Computed values

Task: estimate the r2SCAN+rVV10 result for the reaction Ru(EtCp)2 → C14H17Ru* + H* (by C-H scission, on the surface's metal atoms; Ru(EtCp)2 = bis(ethylcyclopentadienyl)ruthenium) at a full inhibitor layer of N,N-dimethylaniline (bound by PhNMe2 → C8H10N* + ½ H2; 2.2 per nm²) on bare TiN(100) surface (surface cell area 1.78 nm²).
Answer: partial charge of the reacting Ti atom at the transition state from Bader analysis 1.88 e, partial charge of the reacting C atom at the transition state from Bader analysis -0.39 e and partial charge of the reacting H atom at the transition state from Bader analysis -0.21 e

Task: estimate the r2SCAN+rVV10 result for the ligand transfer O* + SOCl2 → O-SOCl* + Cl*, which hands Cl to a top Ti atom (originally bonded to 5 O) on clean (101) surface of anatase TiO2 (1.55 nm² supercell).
Answer: TS Bader partial charge on the reacting Ti atom 2.32 e, TS Bader partial charge on the reacting O atom -1.06 e, TS Bader partial charge on the reacting S atom 1.90 e and TS Bader partial charge on the reacting Cl atom -0.51 e